Simulation summary

According to hybrid DFT (HSE06), a neutral Cu interstitial in Cd4Zn3Te7 (Imm2) (28-atom cell) has a calculated occupied-unoccupied gap of 0.000 eV.

According to r²SCAN+D3(BJ), Ge substituting for P (4-fold site) in Ca2AgZn2P3 (P63/mmc) (1 in 18) has a calculated occupied-unoccupied gap of 0.000 eV.

According to r²SCAN+D4, trigonal GaIn5P3Sb3 (P3m1, trigonal) has a calculated occupied-unoccupied gap of 0.000 eV.

At the hybrid DFT (HSE06) level, Tl substituting for Hg in Ag2HgSnS2Te2 (C2) (1 in 4) shows a calculated occupied-unoccupied gap of 0.000 eV.

According to DFT (LDA), I substituting for Te in Cs2PbTe2 (C2/c) (1 in 12) has a calculated occupied-unoccupied gap of 0.139 eV.

According to DFT (LDA), phosphorus on the sulfur site in orthorhombic CuAgS (Cmcm, orthorhombic) (1 of 8 replaced) has a calculated occupied-unoccupied gap of 0.000 eV.

At the hybrid DFT (HSE06) level, hydrogen on the germanium site (site 3 of 3) in rhombohedral Sn3Ge3Si8 (R3m, rhombohedral) (1 of 9 replaced) shows a calculated occupied-unoccupied gap of 0.000 eV.

At the hybrid DFT (HSE06) level, monoclinic CuRaB2O5 (C2, monoclinic) shows a calculated occupied-unoccupied gap of 3.859 eV and a maximum site-projected spin moment of 0.756 Bohr magnetons.

At the DFT (r2SCAN) level, lithium on the tin site in tetragonal SnZnCu2Se4 (I-42m, tetragonal) (1 of 4 replaced) (remark: doubtful: the moment doesn't fit the electron count, so bands are partly filled on this k-mesh) shows a calculated occupied-unoccupied gap of 0.000 eV.

According to hybrid DFT (HSE06), iridium on the calcium site in cubic CaSiO3 perovskite (Pm-3m, cubic) (1 of 7 replaced) has a calculated occupied-unoccupied gap of 2.845 eV, a total magnetic moment per cell of 3 Bohr magnetons and a maximum site-projected spin moment of 2.507 Bohr magnetons.

At the DFT-PBEsol level, a neutral germanium vacancy (next to 3 Si and 1 Sn) in monoclinic SnGe5Si8 (Cm, monoclinic) (42-atom supercell) shows a calculated occupied-unoccupied gap of 0.000 eV.

At the r²SCAN+rVV10 level, a neutral Sb vacancy in Ba3NiSb2O9 (P-3m1) (30-atom cell) shows a calculated occupied-unoccupied gap of 0.000 eV.

According to hybrid DFT (HSE06), iridium on the germanium site in trigonal Ge2As2Te5 (P-3m1, trigonal) (1 of 8 replaced) (remark: doubtful: a missing or small moment may come from starting with too little spin, or none) has a calculated occupied-unoccupied gap of 0.000 eV, a total magnetic moment per cell of 0.000 Bohr magnetons and a maximum site-projected spin moment of 0.000 Bohr magnetons.

According to N12, a neutral Hg vacancy (site 4 of 7) in Hg7Se3Te4 (Cm) (42-atom cell) has a calculated occupied-unoccupied gap of 0.000 eV.

At the DFT (LDA) level, monoclinic AlIn6As2Sb5 (Cm, monoclinic) shows a calculated occupied-unoccupied gap of 0.000 eV.

According to hybrid DFT (HSE06), a neutral nitrogen vacancy (site 2 of 4) in monoclinic ordered Sc0.5Al0.5N (P2/m, monoclinic) (48-atom supercell) has a calculated occupied-unoccupied gap of 0.000 eV.

At the DFT-PBEsol level, neutral zinc on the antimony site (8-fold site) in tetragonal ZnSrSb2 (I4/mmm, tetragonal) (40-atom supercell) shows a calculated occupied-unoccupied gap of 0.000 eV.

At the hybrid DFT (HSE06) level, neutral arsenic on the indium site (site 4 of 5) in monoclinic AlIn5As6 (C2, monoclinic) (36-atom supercell) shows a calculated occupied-unoccupied gap of 0.067 eV.

At the hybrid DFT (HSE06) level, vanadium on the zirconium site in rhombohedral ZrNa2TeO6 (R-3, rhombohedral) (1 of 4 replaced) shows a calculated occupied-unoccupied gap of 2.787 eV, a total magnetic moment per cell of 1 Bohr magnetons and a maximum site-projected spin moment of 0.986 Bohr magnetons.

According to HSE12, phosphorus on the molybdenum site in MoO3-II (P doping level: 6.25%) has a calculated occupied-unoccupied gap of 2.927 eV, a total magnetic moment per cell of 1 Bohr magnetons and a maximum site-projected spin moment of 0.668 Bohr magnetons.

According to hybrid DFT (HSE06), Al6C3N2 (R-3m) has a calculated occupied-unoccupied gap of 0.384 eV.

According to hybrid DFT (HSE06), a neutral Se-on-Te antisite (site 2 of 4) in Hg6ZnSe3Te4 (Cm) (42-atom cell) has a calculated occupied-unoccupied gap of 0.037 eV.

According to rVV10, gallium on the titanium site in trigonal SnTiZrS6 (P3m1, trigonal) (1 of 4 replaced) (remark: doubtful: the moment doesn't fit the electron count, so bands are partly filled on this k-mesh) has a calculated occupied-unoccupied gap of 0.000 eV.

At the DFT (LDA) level, ruthenium on the germanium site in chalcopyrite CdGeAs2 (I-42d, tetragonal) (Ru doping level: 10%) shows a calculated occupied-unoccupied gap of 0.133 eV.